First-principles data

Formula  Symmetry  Functional  Result
C8H10FN3O5  P21  r2SCAN + SOC  magnitude of the valence-band spin splitting 0.00 meV; CB spin splitting 0.00 meV
Ba5Mg2Sb5F  Cmcm  r2SCAN + SOC  magnitude of the valence-band spin splitting 0.00 meV; k-linear spin-splitting coefficient of the valence band 0.00 eV Å; CB spin splitting 0.00 meV; spin-splitting strength α in the conduction band 0.00 eV Å
Rb2BaThSe4  P2/m  r2SCAN + SOC  magnitude of the valence-band spin splitting 0.00 meV; k-linear spin-splitting coefficient of the valence band 0.00 eV Å; CB spin splitting 0.00 meV; spin-splitting strength α in the conduction band 0.00 eV Å
C5H3NOS  P21/c  r2SCAN + SOC  magnitude of the valence-band spin splitting 0.00 meV; k-linear spin-splitting coefficient of the valence band 0.00 eV Å; CB spin splitting 0.00 meV; spin-splitting strength α in the conduction band 0.00 eV Å
C$_{8}$H$_{24}$Cl$_{2}$N$_{2}$Si$_{4}$  No. 14  r2SCAN + SOC  magnitude of the valence-band spin splitting 0.00 meV; k-linear spin-splitting coefficient of the valence band 0.00 eV Å; CB spin splitting 0.00 meV; spin-splitting strength α in the conduction band 0.00 eV Å
magnesium antimonide  No. 164  r2SCAN + SOC  magnitude of the valence-band spin splitting 0.00 meV; k-linear spin-splitting coefficient of the valence band 0.00 eV Å; CB spin splitting 0.00 meV; spin-splitting strength α in the conduction band 0.00 eV Å
Na$_{2}$Au$_{2}$SeS  No. 38  r2SCAN + SOC  magnitude of the valence-band spin splitting 0.00 meV; k-linear spin-splitting coefficient of the valence band 0.11 eV Å; CB spin splitting 8 meV
K$_{4}$Ge$_{9}$O$_{20}$  No. 88  r2SCAN + SOC  magnitude of the valence-band spin splitting 0.00 meV; k-linear spin-splitting coefficient of the valence band 0.00 eV Å; CB spin splitting 0.00 meV; spin-splitting strength α in the conduction band 0.00 eV Å
C$_{14}$H$_{18}$MgO$_{6}$  No. 14  r2SCAN + SOC  magnitude of the valence-band spin splitting 0.00 meV; k-linear spin-splitting coefficient of the valence band 0.00 eV Å; CB spin splitting 0.00 meV; spin-splitting strength α in the conduction band 0.00 eV Å
Fr$_{5}$CuO$_{2}$Te  No. 123  r2SCAN + SOC  magnitude of the valence-band spin splitting 0.00 meV; k-linear spin-splitting coefficient of the valence band 0.00 eV Å; CB spin splitting 0.00 meV; spin-splitting strength α in the conduction band 0.00 eV Å
LaAs$_{3}$S$_{6}$  No. 11  r2SCAN + SOC  magnitude of the valence-band spin splitting 0.00 meV; k-linear spin-splitting coefficient of the valence band 0.00 eV Å; CB spin splitting 0.00 meV; spin-splitting strength α in the conduction band 0.00 eV Å
tin(II) bromide  No. 62  r2SCAN + SOC  magnitude of the valence-band spin splitting 0.00 meV; k-linear spin-splitting coefficient of the valence band 0.00 eV Å; CB spin splitting 0.00 meV; spin-splitting strength α in the conduction band 0.00 eV Å